Computed values

Calculations on NaBaCePO6 (F-43m, no. 216) (in the unit cell of NaBaCeSbO6) with PBEsol yield an average nearest-neighbour interatomic distance of 2.106 Å and an average P-site bond length (6 nearest neighbors) of 1.818 Å.
With PBE+D3(BJ), we obtain for PtBi2 (I4/mmm) (+1% biaxial strain in the (001) plane) a (001) out-of-plane strain of -1.181 %.
Calculations on molybdenum phosphide (P6<sub>3</sub>/mmc) with PBEsol+SOC yield a density of states within about 0.2 eV of the Fermi energy of 0.414 states/eV per atom and a mean magnitude of the group velocity on the Fermi surface of 6.118 10⁵ m/s.
Calculations on Na<sub>2</sub>TaNbO<sub>6</sub> (Fm-3m) (+2% axial strain in the [110] direction) with GLLB-SC yield a m<sub>e</sub>* of 0.54 m0.